According to PBEsol, Tl3SbAs2Te6 (C2/m) (remark: doubtful: the gap is so narrow that the bands may be inverted) has an orientationally averaged effective hole mass (harmonic average) of 0.170 m_0. According to PBEsol, the (110) surface of MnGaB (Cmmm) (5.5 Å film) has a net magnetic moment μ of 0.45 μ_B/atom. At the HSE06 level, the InAl3N2P2 (11-20) surface (P3m1) (t_film = 7.0 Å) (remark: doubtful: it includes the strain energy of another functional's geometry) shows a surface energy per unit area of 0.07 J/m². According to BEEF-vdW, S substituting for Se (site 1 of 2) in 3R-NbSe2 (R3m) (1 in 32) (remark: doubtful: it includes the strain energy of another functional's geometry) has an energy of substitution of -0.48 eV. At the PBEsol level, the PdCu2Sn4 (10-11) surface (R-3m) (t_film = 11.0 Å) shows a surface energy per unit area of 0.80 J/m². At the r2SCAN level, the (101) surface of Nb2Ir2In (P4/mbm) (9.6 Å film) shows a D(E) averaged from about 0.2 eV below to about 0.2 eV above E_F of 0.670 states/eV per atom. According to PBEsol, Au incorporated on the Ag sublattice (Au_{Ag}) in LaPt4Ag (F-43m) (1 out of 4) has an energy of substitution of -0.03 eV. At the r2SCAN level, a neutral La vacancy in LaPd6Bi (P4/mmm) (32-atom cell) shows a mean radial displacement of the defect's first coordination shell (positive outward) of -0.087 angstrom and a maximum atomic displacement in the host lattice of 0.121 angstrom.